Relaxed structures from a DFT study of the gas-phase addition MoO2(acac)2 + HCHO → Mo(HCOO)(acac)2(OH); acac: acetylacetonate

They can include metastable forms and fragments. Learned potentials proposed many of the starting structures.

A free molecule (11 C, 16 H, 1 Mo and 7 O atoms, triplet), relaxed in ωB97X-D3(BJ):
35
pbc="F F F"
Mo 0.069 -0.162 -0.943
C 1.276 3.979 -1.208
H 1.013 4 -2.277
H 2.367 3.844 -1.143
H 0.992 4.93 -0.74
C 0.597 2.801 -0.565
O 0.921 1.659 -1.056
C -0.288 2.97 0.498
H -0.489 3.98 0.853
C -0.86 1.88 1.192
C -1.712 2.123 2.411
H -1.301 1.551 3.256
H -1.774 3.186 2.678
H -2.723 1.735 2.213
O -0.688 0.67 0.866
C 3.103 -2.282 1.403
H 3.11 -3.216 1.98
H 3.374 -1.439 2.057
H 3.862 -2.336 0.607
C 1.765 -2.002 0.772
O 1.68 -0.912 0.135
C 0.709 -2.933 0.919
H 0.907 -3.836 1.495
C -0.568 -2.773 0.386
C -1.626 -3.819 0.606
H -1.977 -4.18 -0.372
H -2.486 -3.352 1.11
H -1.261 -4.665 1.203
O -0.964 -1.766 -0.317
O 0.749 -0.837 -2.519
H 0.109 -0.708 -3.269
O -1.374 -0.139 -3.97
C -1.972 0.468 -3.087
H -2.941 0.964 -3.315
O -1.6 0.618 -1.858

A free molecule (11 C, 16 H, 1 Mo and 7 O atoms, triplet), relaxed in ωB97X-D3(BJ):
35
pbc="F F F"
Mo 0.061 -0.112 -0.938
C -1.85 -3.748 0.395
H -2.226 -4.022 -0.603
H -2.679 -3.265 0.935
H -1.535 -4.652 0.932
C -0.732 -2.755 0.236
O -1.068 -1.683 -0.397
C 0.534 -3.025 0.749
H 0.68 -3.974 1.265
C 1.642 -2.149 0.66
C 2.963 -2.547 1.266
H 3.293 -1.757 1.957
H 3.711 -2.612 0.462
H 2.911 -3.507 1.796
O 1.621 -1.016 0.096
C -1.598 2.105 2.52
H -2.634 1.812 2.288
H -1.246 1.45 3.331
H -1.58 3.151 2.852
C -0.752 1.871 1.295
O -0.65 0.67 0.911
C -0.112 2.958 0.658
H -0.254 3.959 1.062
C 0.766 2.79 -0.411
C 1.518 3.954 -0.993
H 1.263 4.044 -2.06
H 1.289 4.896 -0.478
H 2.598 3.751 -0.931
O 1.023 1.657 -0.959
O 0.701 -0.747 -2.548
H 0.071 -0.538 -3.29
O -1.556 0.814 -1.809
C -1.933 0.753 -3.045
H -2.87 1.317 -3.245
O -1.369 0.159 -3.96
